Simulation summary

Calculations on triclinic Ag24Mg7VF48 in P-1 with DFT (r2SCAN) yield a shear modulus of 15 GPa and a Young's modulus of 42 GPa. With DFT (r2SCAN), we obtain for cubic ruthenium diselenide in Pa-3 a density of 8.09 g/cm³ and a cohesive energy of 4.31 eV/atom. In the lab, it shows a density of 8.25 g/cm³ (pyrite) and a cohesive energy of 4.59 eV per atom (heats of formation). Calculations on orthorhombic magnesium tetraboride in Pnma with DFT (r2SCAN) yield a bulk modulus of 165 GPa. With r2SCAN+rVV10, we obtain for tetragonal Zn2SiS4 in I-4 a density of 3.47 g/cm³, an energy above competing phases of 15 meV/atom and a cohesive energy of 3.78 eV/atom. Calculations on Ca3Al3SbSi2O14 in P321 with hybrid DFT (HSE06) yield a theoretical band gap of 5.98 eV. With DFT (r2SCAN), we obtain for a (102)-oriented surface of tetragonal Pd8Sn2As in P4/mmm a surface energy of 1.34 J/m². Calculations on trigonal La7Ti8RuSb8O48 in P312 with r2SCANh yield a density of 5.57 g/cm³ and an energy above competing phases of 50 meV/atom. Calculations on rhombohedral Sc4ZnAl3 in R-3m with DFT (r2SCAN) yield a spin polarisation of the current, negative for the minority spin of 0.00 %, a lowest plasma frequency of any direction of 3.42 eV, a highest plasma frequency of any direction of 3.51 eV, a resistivity times mean free path of 19.8 10⁻¹⁶ Ω m², a resistivity times mean free path, along the best axis of 19.4 10⁻¹⁶ Ω m² and a resistivity times mean free path, along the worst axis of 20.7 10⁻¹⁶ Ω m².